DFT results

| compound | system | method | Wiberg bond index (WBI) for the Cd-S bond to the departing group | IAO atomic charge at the Cd centre [e] | intrinsic atomic orbital (IAO) charge of the departing sulfur [e] |
|---|---|---|---|---|---|
| TS1 structure for attack of HF on Cd(OH)(H<sub>2</sub>O)<sub>2</sub>-SH (a molecular model of CdS) leading to Cd–S cleavage in water | 3 further explicit waters, etchant at 1 mol/L, a path on which the metal first binds the new group; at this point: Cd-F forms | ωB97M-V/SMD//B3LYP-D4 | 0.41 | 1.48 | -0.81 |